compound  space group  case  theory  remark  mean electron mass [m_e]
Mg2BeCd2HgS6  Pm  -  DFT (PBEsol)  -  0.19
beryllium telluride  #164  -  rev-vdW-DF2  doubtful  0.36
GeIBr2  #12  -  GLLB-SC  doubtful  1.32
Mg3Pb3Se5Te  #156  -  DFT (PBEsol)  -  0.56
PbAu2SiSe4  #23  -  BLYP  -  0.54
GaAsAl4N2P4  Cm  -  DFT (PBEsol)  -  0.39
Y6WO12  #148  -1% uniaxial strain along [0001]  r2SCAN meta-GGA  doubtful  6.24
LiYbTe2  #227  -  TASK  -  0.37
MgCdS2  P-4m2  -  DFT (PBEsol)  -  0.20
cadmium iodide  -  two-dimensional (2D) nanosheet  r2SCAN meta-GGA  -  0.48
Ag2AlBiO4  #10  -  SCAN  -  0.66
C2As2F12N2Te4  #14  -  HSE06+D3(BJ)  doubtful  3.00
Rb2Cu2TiS4  #132  +0.5% biaxial strain in the (001) plane  r2SCAN meta-GGA  -  0.98
K2MgC2O6  #166  -  r2SCAN meta-GGA  -  1.13
hexagonal mercuric oxide  -  -  r2SCAN+D3(BJ)  -  2.16
PbCd2SeTe2  #8  -  r2SCAN meta-GGA  -  0.36